Computed values

compound  case  theory  E<sub>b</sub> for Sn<sub>In</sub><sup>•</sup> + H<sub>i</sub><sup>•</sup> ⇌ (Sn<sub>In</sub>–H<sub>i</sub>)<sup>••</sup> (positive = bound) [eV]
CuAu-type InGaAs<sub>2</sub>  Sn-H pair (Sn<sub>In</sub>–H<sub>i</sub>), ordered alloy  r2SCAN  -0.27